Simulation summary

crystal	case	method	remark	electronic reaction energy [eV]	reaction free energy with each gas at 1 bar (200 °C) [eV]	reaction free energy with each gas at 1 bar (300 °C) [eV]	reaction free energy with each gas at 1 bar (400 °C) [eV]
reaction 52 TiAl(s) + Al(CH3CH(CH2)CH3)3(g) → 53/2 TiAl2(s) + 27/2 TiH2(s) + 12 TiC(s)	-	r2SCAN+rVV10//rev-vdW-DF2	this method missed its lab check, putting depositions too far uphill	-33.45	-32.12	-31.38	-30.69
reaction Ni(acac)2(g) + 2 SiH4(g) → NiSi2(s) + 2 CH3C(O)CHCCH2(g) + 3 H2(g) + 2 H2O(g)	acac: acetylacetonate	optB88-vdW//rev-vdW-DF2	this method missed its lab check, putting depositions too far uphill	2.40	-0.73	-1.34	-1.95
reaction [RuF5]2(g) + 11/2 SiH3N(CH3)2(g) → Ru2Si3(s) + 5/2 SiF4(g) + 11/2 CH3NCH2(g) + 11 H2(g)	-	RPBE//rev-vdW-DF2	this method missed its lab check, putting depositions too far uphill	-15.11	-23.54	-25.02	-26.52
overall reaction RhF6(g) + 3 Al(CH3)3(g) → Rh(s) + 3 Al(CH3)F2(g) + 6 CH3(g)	-	RPBE//rev-vdW-DF2	this method missed its lab check, putting depositions too far uphill	-5.07	-9.04	-9.76	-10.46
reaction Ru(acac)3(g) + 3 HCHO(g) → Ru(s) + 27/4 C2H4(g) + 9/2 CO2(g)	acac: acetylacetonate	RPBE//rev-vdW-DF2	this method missed its lab check, putting depositions too far uphill	-1.62	-7.19	-8.27	-9.33
the reaction IrCp(CO)2(g) + 5 (CH3)2NNH2(g) → Ir(s) + 5 CH3NCH2(g) + 5 HCN(g) + 2 CO(g) + 15/2 H2(g)	-	optB88-vdW//rev-vdW-DF2	this method missed its lab check, putting depositions too far uphill	8.98	-2.78	-4.74	-6.72
reaction Ni(CH2CHCH2)Cp(g) + 1.089 AlH(CH3)2(g) → NiAl(s) + 0.08929 AlCp(g) + 1.946 CpH(g) + 11/4 H2(g)	-	RPBE//rev-vdW-DF2	this method missed its lab check, putting depositions too far uphill	-0.58	-2.14	-2.39	-2.64
reaction Ir(Me-amd)(CO)2(g) → Ir(s) + 11/4 C(s) + CO2(g) + N2(g) + 9/4 CH4(g)	Me-amd: N,N'-dimethylacetamidinate	RPBE//rev-vdW-DF2	this method missed its lab check, putting depositions too far uphill	-2.54	-4.49	-4.85	-5.20
reaction Ru(tmm)(CO)3(g) + 6 Al(CH3)3(g) → RuAl6(s) + CH3CCH(g) + 1/2 C2H2(g) + 3 CO(g) + 1/2 H2(g) + 18 CH3(g)	tmm: trimethylenemethane	r2SCAN+rVV10//rev-vdW-DF2	this method missed its lab check, putting depositions too far uphill	32.21	20.00	17.85	15.72
reaction 5 Al(C2H5)3(g) + TiBr4(g) → TiAl(s) + 4 Al(C2H5)2Br(g) + 7/2 C2H4(g) + 7/2 C2H6(g)	-	rev-vdW-DF2	this method missed its lab check, putting depositions too far uphill	-0.32	-3.43	-4.04	-4.64
the reaction 23 Mo(s) + Mo(C6H6)2(g) → 12 Mo2C(s) + 6 H2(g)	-	rev-vdW-DF2	this method missed its lab check, putting depositions too far uphill	-8.57	-12.93	-13.50	-14.12
reaction Nb(CH3O)5(g) + 8 SiH2I2(g) → NbSi2(s) + 5 SiI3OCH3(g) + SiH3I(g) + 13/2 H2(g)	-	RPBE//rev-vdW-DF2	this method missed its lab check, putting depositions too far uphill	-1.97	-3.42	-3.69	-3.98
the reaction MoO2Cl2(g) + 5 SiH3CH3(g) → MoSi2(s) + SiCl2(g) + 2 SiO(g) + 15/2 H2(g) + 5 CH3(g)	-	RPBE//rev-vdW-DF2	this method missed its lab check, putting depositions too far uphill	12.22	5.54	4.34	3.13
conversion of MoI4(g) + 2 H2(g) into elemental Mo(s) + 4 HI(g)	-	rev-vdW-DF2	this method missed its lab check, putting depositions too far uphill	0.94	0.20	0.07	-0.06
formation of solid TiSi from gaseous TiBr4 and Si3H8 with release of 2 SiBr2(g) and 4 H2(g)	-	RPBE//rev-vdW-DF2	this method missed its lab check, putting depositions too far uphill	2.80	0.36	-0.10	-0.56
reaction 6 TiAl(s) + Ti(CH3)Cl3(g) → 3 TiAl2(s) + 3/2 TiCl2(s) + 3/2 TiH2(s) + TiC(s)	-	RPBE//rev-vdW-DF2	this method missed its lab check, putting depositions too far uphill	-1.84	-0.49	-0.18	0.12